formula & symmetry & functional & G_VRH [GPa] & aggregate Young's modulus Y (VRH) [GPa] & C11 [GPa] & C12 [GPa] & C13 [GPa] & C33 [GPa] \\
\hline
SnSi₅ & P3m1 & GFN1-xTB (tight binding) & 35.62 & 92.47 & 125.9 & 51.19 & 45.39 & 152.3 \\